bare C54-phase TiSi2(001), reaction HfCl4 → HfCl3* + Cl* at a full inhibitor layer of aniline (bound by aniline → C6H6N* + H*; 4.5 per nm²), 1.57 nm² supercell; rev-vdW-DF2//r²SCAN+rVV10 (remark: not checked against measurements; the inhibitors move aside, over an unknown barrier; the slab has a lower form); reaction energy (from the separated reactants to the adsorbed products) 1.52 eV